Simulation summary

According to PBEsol+D3(BJ), the AlP (001) surface in #136 (t_film = 15.6 Å) has an electron affinity of 4.04 eV.

According to rev-vdW-DF2, the Bi2Sr2O2Se3 (010) surface in #12 (t_film = 4.1 Å) has an electron affinity of 2.95 eV.

According to r²SCAN+D4, the ordered Cd0.8Zn0.2S0.8Se0.2 (11-20) surface in #160 (t_film = 6.1 Å) has an electron affinity of 3.88 eV.

At the DFT-LDA level, the SnSi8C (010) surface in #8 (t_film = 3.7 Å) shows an electron affinity of 4.45 eV.

According to HSE, the ordered PbSn2S1.5Se1.5 (10-10) surface in #164 (t_film = 7.2 Å) has an electron affinity of 4.23 eV.

According to HSEsol, the Na3BrI2 (010) surface in #71 (t_film = 9.4 Å) has an electron affinity of 1.98 eV.

According to AM05, the (010) surface of MgHg4Te5 in R3m (9.2 Å film) has an electron affinity of 3.90 eV.

According to sX-LDA, a thin (100)-oriented layer of ordered Cs0.6Rb0.4I (approximately 8 Å thick, {211} in cubic notation) has an electron affinity of 2.10 eV.

According to DFT-LDA, a 2D sheet of Pb2CaBr6 has an electron affinity of 4.04 eV.

At the GGA-PBEsol level, the (010) surface of Y2ScIn3Se6 in C2/m (18.0 Å film) shows an electron affinity of 3.19 eV.

At the GGA-PBEsol level, the SnPb5S4Se2 (10-10) surface in #164 (t_film = 10.9 Å) shows an electron affinity of 4.09 eV.

According to rev-vdW-DF2, the (110) surface of BaCa3Ge2 in Pmc21 (13.0 Å film) has an electron affinity of 2.41 eV.

According to SCAN+rVV10, a 2D sheet of ordered Hf0.5Ti0.5SSe in #12 (2-layer) has an electron affinity of 5.54 eV.

According to r²SCAN+rVV10, the HgAg2SI2 (100) surface in #36 (t_film = 20.3 Å) has an electron affinity of 4.25 eV.

According to GGA-PBEsol, the CaRbCl3 (100) surface in #127 (t_film = 11.1 Å) has an electron affinity of 2.20 eV.

At the GAM level, the CdLiBO3 (110) surface in #2 (t_film = 4.4 Å) shows an electron affinity of 2.75 eV.